First-principles data

1. Zn2ScNO2 (space group Cmc21): HSE06 calculated energy gap 3.43 eV
2. ScAlN$_2$ (space group P4/mmm), +1.6% (001) biaxial strain, out-of-plane dimension fixed: HSE06 calculated energy gap 1.87 eV